{"compound": "Sn3Se4", "system": "nanosheet", "method": "PBEsol", "density of states within about 0.4 eV of the Fermi energy [states/eV per atom]": 0.443}
{"compound": "Mg9Si5", "space_group": "P6_3/m, no. 176", "system": "Zn dopant on a Si site (site 2 of 3), 1 in every 10 substituted", "method": "HSE06", "density of states within about 0.4 eV of the Fermi energy [states/eV per atom]": 0.191}
{"compound": "PdS", "space_group": "P-3m1, no. 164", "system": "Cl dopant on a S site, doped at 1 in 18, biaxially strained by +2% in the (0001) plane", "method": "PBEsol", "density of states within about 0.4 eV of the Fermi energy [states/eV per atom]": 0.596}
{"compound": "Cr3Si-type NiV3", "method": "SOGGA", "density of states within about 0.4 eV of the Fermi energy [states/eV per atom]": 1.338}
{"compound": "SnZn4Ag3Sr2", "space_group": "P-4m2, no. 115", "system": "neutral missing Ag atom (4-fold site), 30-atom supercell", "method": "r2SCAN", "density of states within about 0.4 eV of the Fermi energy [states/eV per atom]": 0.423}
{"compound": "Cs3RbK2Bi2", "space_group": "P3m1", "system": "neutral F interstitial, 32-atom cell", "method": "BEEF-vdW", "density of states within about 0.4 eV of the Fermi energy [states/eV per atom]": 1.069}
{"compound": "PdZrTe4", "space_group": "P-3m1, no. 164", "system": "neutral missing Pd atom, 24-atom supercell", "method": "LDA", "density of states within about 0.4 eV of the Fermi energy [states/eV per atom]": 0.572}
{"compound": "Cd4SnSTe2Se2", "space_group": "C2/m", "method": "HSE06", "density of states within about 0.4 eV of the Fermi energy [states/eV per atom]": 0.083}